Within DD-PBE0 on HSE06 geometries, calcium replacing hafnium neighboring a lithium interstitial defect in monoclinic hafnium dioxide (P21/c) (charge 0, spin 1/2, about C1 symmetry, nucleus: O with 2 Hf at 2.07 to 2.12 Å, 1 O at 2.29 Å and 1 Ca at 2.36 Å, with the most spin) (remark: this charge is never the stable one) is found to have an isotropic hyperfine parameter a for ¹⁷O of -58.2 MHz, a ¹⁷O anisotropic HFCC A_aniso (A∥ = A_iso + 2A_aniso) of -89.7 MHz, a ¹⁷O nuclear quadrupole coupling e²Qq/h of -10.0 MHz and a Voronoi spin population of the atom of 0.572 electrons.

Within DD-PBE0 on HSE06 geometries, yttrium replacing aluminum neighboring an oxygen self-interstitial in sapphire (aluminium oxide) (charge -1, spin 1/2, about C1 symmetry, nucleus: O with 3 Al at 1.84 to 2.00 Å and 1 O at 1.86 Å, with the most spin) (remark: this charge is never the stable one) is found to have an isotropic hyperfine parameter a for ¹⁷O of -68.6 MHz, a ¹⁷O anisotropic HFCC A_aniso (A∥ = A_iso + 2A_aniso) of -92.4 MHz, a ¹⁷O nuclear quadrupole coupling e²Qq/h of -6.41 MHz and a Voronoi spin population of the atom of 0.523 electrons.

Iron replacing gallium neighboring sulfur replacing oxygen in beta-gallia (C2/m) (charge 0, spin 5/2, on the O site with 3 Ga at a mean 1.91 Å and the Ga site with 6 O at a mean 2.00 Å, about C1 symmetry, nucleus: O with 3 Ga at 1.86 to 2.10 Å and 1 Fe at 2.15 Å, 2.15 Å from the atom with the most spin) was studied in DD-PBE0 on HSE06 geometries, where its isotropic hyperfine parameter a for ¹⁷O equals -10.3 MHz, its ¹⁷O anisotropic HFCC A_aniso (A∥ = A_iso + 2A_aniso) equals -2.54 MHz, its ¹⁷O nuclear quadrupole coupling e²Qq/h equals -2.27 MHz and its Voronoi spin population of the atom equals 0.071 electrons.

Silicon replacing zirconium neighboring titanium replacing zirconium in monoclinic zirconium oxide (charge -1, spin 1/2, about C1 symmetry, nucleus: O with 1 Ti at 2.01 Å and 2 Zr at 2.08 to 2.12 Å, 2.01 Å from the atom with the most spin) was studied in DD-PBE0 on HSE06 geometries, where its isotropic hyperfine parameter a for ¹⁷O equals 4.22 MHz, its ¹⁷O anisotropic HFCC A_aniso (A∥ = A_iso + 2A_aniso) equals -2.17 MHz, its ¹⁷O nuclear quadrupole coupling e²Qq/h equals -1.14 MHz and its Voronoi spin population of the atom equals 0.011 electrons.

Within HSE06 hybrid DFT, gallium replacing hafnium neighboring tungsten replacing hafnium in ordered Hf0.5Zr0.5O2 (Pc) (polar orthorhombic phase, Hf and Zr in alternate (001) planes, charge 0, spin 1/2, about C1 symmetry, nucleus: O with 1 W at 2.04 Å, 2 Zr at 2.15 to 2.33 Å and 1 Hf at 2.31 Å, 2.04 Å from the atom with the most spin) is found to have an isotropic hyperfine parameter a for ¹⁷O of 0.38 MHz, a ¹⁷O anisotropic HFCC A_aniso (A∥ = A_iso + 2A_aniso) of -5.11 MHz, a ¹⁷O nuclear quadrupole coupling e²Qq/h of -2.19 MHz, an electric field gradient asymmetry parameter of 0.63, a Voronoi spin population of the atom of 0.041 electrons and a spin-up minus spin-down p occupation in the atom's PAW sphere of 0.012 electrons.

Within r²SCAN on HSE06 geometries, lithium replacing magnesium in MgO (magnesia) (charge +1, spin 1, about Cs symmetry, nucleus: O with 6 Mg at 2.06 to 2.13 Å, 2.95 Å from the atom with the most spin, mean of 2 alike) (remark: HSE06, which gave the structure, may spread the hole too far; in a test radical the isotropic part was over 25% off the all-electron value) is found to have an isotropic hyperfine parameter a for ¹⁷O of -1.72 MHz and a ¹⁷O anisotropic HFCC A_aniso (A∥ = A_iso + 2A_aniso) of -2.97 MHz.

Chromium replacing germanium in argutite (germanium oxide) (charge +1, spin 1/2, about D2h symmetry, nucleus: O with 1 Cr at 1.88 Å and 2 Ge at 1.91 Å, 1.88 Å from the atom with the most spin, mean of 2 alike) was studied in r²SCAN on HSE06 geometries (remark: in a test radical the isotropic part was over 25% off the all-electron value), where its isotropic hyperfine parameter a for ¹⁷O equals 2.91 MHz and its ¹⁷O anisotropic HFCC A_aniso (A∥ = A_iso + 2A_aniso) equals -2.05 MHz.

Hafnium replacing silicon neighboring phosphorus replacing silicon in α-quartz silicon dioxide (P3221) (charge 0, spin 1/2, about C1 symmetry, nucleus: O with 1 P at 1.60 Å and 1 Si at 1.64 Å, 1.6 Å from the atom with the most spin) was studied in PBEsol on HSE06 geometries (remark: this charge is never the stable one), where its isotropic hyperfine parameter a for ¹⁷O equals -48.1 MHz, its ¹⁷O anisotropic HFCC A_aniso (A∥ = A_iso + 2A_aniso) equals -5.62 MHz, its ¹⁷O nuclear quadrupole coupling e²Qq/h equals -7.07 MHz and its Voronoi spin population of the atom equals 0.039 electrons.